Within GFN1-xTB (tight binding), In4NPAs2 in I-4 is found to have a lowest optical phonon at the zone centre (negative if imaginary) of 26.10 cm⁻¹.
Within MACE-MPA-0 (machine-learned potential), BiSc₃O₆ in R3, #146 (+1% uniaxial deformation along [0001]) is found to have an energy relative to the unstrained cell of 0.665 meV/atom and a uniaxial stress, positive in tension of 1.606 GPa.
Al5N2Sb2As in C2 was studied in WC (remark: doubtful: the gap is so narrow that the bands may be crossed or inverted), where its computed band gap equals 0.08 eV.
Within DFT-LDA, NiTaNbMo3 in Cmm2 (on the lattice of TiTaNbMo3) is found to have a computed band gap of 0.00 eV.
TiZrPbSnO₆ in Imm2, #44 (biaxial ε∥ = -2.4%, (001) plane) was studied in r2SCAN meta-GGA (remark: doubtful), where its mean electron mass equals 1.17 m_e.
silicon-II was studied in LAK, where its density of states within about 0.2 eV of the Fermi level equals 0.317 states/eV per atom, its mean Fermi velocity equals 13.45 10⁵ m/s, its Drude plasma energy (mean over directions) equals 10.63 eV, its Drude plasma energy (in the basal plane) equals 10.40 eV, its Drude plasma energy (along c) equals 11.09 eV and its resistivity times mean free path, ρλ (mean over directions) equals 6.641 10⁻¹⁶ Ω m².
Within WC, MnCo2Ge in Fm-3m is found to have a net moment of 1.25 μB/atom. In the lab, it shows a saturation moment per atom of 1.28 μB (L21, spontaneous magnetisation at 4.2 or 5 K).
Within MACE-MPA-0 (machine-learned potential), InAgNi₂Sb in P3m1, #156 is found to have an elastic constant C44 of 40.08 GPa, a Poisson's ratio (Hill average) of 0.309, a longitudinal speed of sound in a polycrystal of 4.054 km/s, a transverse speed of sound in a polycrystal of 2.133 km/s and an elastic Debye temperature of 273.3 K.
Within PBE+D3(BJ), NbSeTe in P6₃mc, #186 is found to have a volume of 23.3 Å³/atom.
MoN (molybdenum mononitride) in P6₃/mmc, #194 was studied in DFT (PBEsol), where its lattice constant a equals 2.833 Å, its lattice constant c equals 11.31 Å, its density equals 9.291 g/cm³ and its mean distance to the nearest neighbour equals 2.147 Å. Experimentally, MoN (hexagonal) has a density of 9.18 g/cm³ (theoretical density).
Pb₈S₂Se₃Te₃ in Pmm2, #25 was studied in DFT (PBE), where its volume equals 32.0 Å³/atom.
Within revPBE, Al₂CuNi₂ in I4/mmm, #139 (remark: doubtful: it includes the strain energy of another functional's geometry) is found to have an energy of formation of -0.35 eV/atom.
Within mBJ, ScGaO₃ in R3m, #160 is found to have a computed band gap of 4.18 eV.
Within DFT (PBE), Ni₃PtSi₄ in P4/mmm, #123 is found to have a volume of 12.2 Å³/atom.
TaHfVC₃ in P-3m1, #164 (+1.6% uniaxial deformation along [0001]) was studied in DFT (PBE), where its volume equals 11.0 Å³/atom.
Within DFT (PBE), Ti₂PbBaO₆ in P4/mmm, #123 (remark: doubtful) is found to have a hole mass (harmonic mean over directions) of 1.521 m_e.